{"formula": "(100)-oriented Hf3CoGe2 surface", "sg": "Pnma", "case": "thickness t = 5.3 Å", "xc": "optB88-vdW", "remark": "doubtful: it includes the strain energy of another functional's geometry", "surface energy [J/m2]": 1.97}
{"formula": "Sn3Se4S2", "sg": "Cm", "xc": "rev-vdW-DF2", "remark": "doubtful", "hole mass (harmonic mean over directions) [m_e]": 0.891}
{"formula": "Pd4Cu5", "sg": "I4/mmm", "xc": "MACE-MPA-0 (machine-learned potential)", "shear modulus (Hill average) [GPa]": 48.26, "Young's modulus (Hill average) [GPa]": 130.3, "elastic constant C11 [GPa]": 216.8, "elastic constant C12 [GPa]": 86.16, "elastic constant C13 [GPa]": 132.3, "elastic constant C33 [GPa]": 167.5}
{"formula": "Mg2Cd2STe3", "sg": "P1", "xc": "DFT-PBEsol", "calculated widest gap near the Fermi level [eV]": 1.187, "calculated gap between filled and empty levels [eV]": 1.187}